First-principles data

Calculations on Al4 As1 N2 P1 [Cm, #8] with r2SCAN yield a mean radius of the first coordination shell around the aluminum site of 2.069 Å.

Calculations on Al3 B1 N2 Sb2 [Pm, #6] with r2SCAN+D3(BJ) yield a mean radius of the first coordination shell around the aluminum site of 1.938 Å.

With rev-vdW-DF2, we obtain for Al4 S3 Se2 Te1 [Cm, #8] a mean radius of the first coordination shell around the aluminum site of 2.511 Å.

With r2SCAN, we obtain for Al4 Ca1 Pd2 Si2 Sr1 [C2, #5] a mean radius of the first coordination shell around the aluminum site of 2.569 Å.

Calculations on Al5BP6 [C2/m] with PBEsol yield a mean radius of the first coordination shell around the aluminum site of 2.499 Å.